Simulation summary

[HSE06 hybrid DFT] Ce2Ir3PdSi4 (P-4m2): magnetic moment = 0.19 Bohr magnetons per atom